First-principles data

Task: estimate the DFT-r2SCAN result for monoclinic YAlN2 (#12).
Answer: conduction-band effective mass 0.39 m₀

Q: What does HSEsol give for monoclinic LiFeBr2I2 (#5) (remark: doubtful)?
A: The conduction-band effective mass is 7.57 m₀.

Q: What does BEEF-vdW give for tetragonal Sr2Ca2Sb2Se (#139)?
A: The conduction-band effective mass is 0.30 m₀.

Q: What does vdW-DF3-opt2 give for Na2InAlS4 (I-4)?
A: The conduction-band effective mass is 0.30 m₀.

Q: What does AM05 give for HgMgS2 (R3m)?
A: The conduction-band effective mass is 0.12 m₀.

Task: estimate the DFT-HSE06 result for orthorhombic Mg2SbAs3 (#36) (external pressure of 1.5 GPa).
Answer: conduction-band effective mass 0.36 m₀

Q: What does HSE06+D3 give for orthorhombic GeBrF3 (#36) (external pressure of 3 GPa)?
A: The conduction-band effective mass is 0.52 m₀.

Q: What does DFT (LDA) give for monoclinic Ga2Al4P3As3 (#6) (biaxial ε∥ = -1.5%, (001) plane)?
A: The conduction-band effective mass is 0.33 m₀.

Task: estimate the r2SCAN+D3(BJ) result for monoclinic ZrSn2S4Se2 (#8) (uniaxial [010] strain of +1.6%).
Answer: conduction-band effective mass 0.63 m₀

Task: estimate the rev-vdW-DF2 result for AsS2 (C2/m).
Answer: conduction-band effective mass 0.44 m₀

Task: estimate the vdW-DF3-opt1 result for rhombohedral CdCN2 (#166) (biaxial ε∥ = -1.6%, (0001) plane).
Answer: conduction-band effective mass 0.70 m₀

Task: estimate the DFT-HSE06 result for monoclinic MgGe2Sn2O5 (#8) (using the MgCd2Sn2O5 cell parameters) (remark: doubtful: a control may not isolate what it is meant to, or may not be quite as described).
Answer: conduction-band effective mass 0.54 m₀